| Compound | Symmetry | System | Method | Result |
|---|---|---|---|---|
| CdZn4Se4S | Imm2 | P on S's site | r2SCAN, against HSE06's band edges | defect acceptor level above the valence band edge 0.68 eV; trap depth of the deepest defect level, relative to the nearest band edge 0.68 eV |
| HfTeSe4 | P2/m, No. 10 | - | HSE06 | theoretical direct gap Eg^dir 1.17 eV |
| KMo2SbO8 | P-1 | - | G0W0 with the Bethe-Salpeter equation (from r2SCAN) | theoretical Eg^opt (G0W0+BSE) 3.28 eV; lowest direct excitonic transition energy from G₀W₀ and the Bethe–Salpeter equation 3.33 eV; theoretical exciton binding energy Eb accounted for in the optical band gap 0.96 eV |
| Pt5Cu4 | I4/mmm | - | r2SCAN | bulk elastic modulus 219 GPa |